1. monoclinic Ge₃Si₃N₈ (Cc), B incorporated on the Ge sublattice (site 1 of 3), 1 in every 6 substituted: DFT-PBEsol cell parameter a 7.868 Å, unit-cell parameter b 13.76 Å, lattice constant c 5.682 Å, mean dopant–neighbour distance over the 4 closest atoms 1.606 Å, relative change in volume per atom -4.223 %
2. cubic Ca₄SiBr₄ (P4̄3m): DFT (LDA) cell parameter a 6.670 Å, density ρ 2.843 g/cm^3, average distance from each atom to its closest neighbor 2.867 Å, Br–neighbour distance averaged over the 4 closest atoms 2.920 Å
3. orthorhombic Ge₇Si (Amm2): DFT-PBEsol cell parameter a 4.002 Å, unit-cell parameter b 7.994 Å, lattice constant c 11.28 Å
4. monoclinic Sc₂Ti₂O₇ (C2/m): DFT (r2SCAN) cell parameter a 6.374 Å, unit-cell parameter b 8.923 Å, lattice constant c 5.182 Å, angle β between the conventional lattice vectors a and c 100.3 °
5. tetragonal GeSiO₄ (P4̄2₁m): DFT-PBEsol cell parameter a 4.309 Å, lattice constant c 5.576 Å
6. β-tin nitride, C incorporated on the N sublattice (site 1 of 2), 1 in every 16 substituted: DFT-PBEsol cell parameter a 8.898 Å, lattice constant c 3.427 Å, mean dopant–neighbour distance over the 3 closest atoms 2.101 Å, relative change in volume per atom 1.296 %
7. InSbTe₃, 2D sheet: DFT-PBEsol cell parameter a 4.253 Å, unit-cell parameter b 7.329 Å, average distance from each atom to its closest neighbor 2.938 Å, distance between the outermost atomic planes 7.056 Å, In–neighbour distance averaged over the 6 closest atoms 2.992 Å
8. monoclinic MgCu₂SnSe₄ (C2/m): DFT-PBE cell parameter a 12.69 Å, unit-cell parameter b 3.767 Å, lattice constant c 7.071 Å, density ρ 5.776 g/cm^3, average distance from each atom to its closest neighbor 2.596 Å, angle β between the conventional lattice vectors a and c 94.73 ° [expt.: MgCu2SnSe4 (tetragonal, I-42m): density = 5.197 g/cm³ (polycrystal, calculated from X-ray cell)]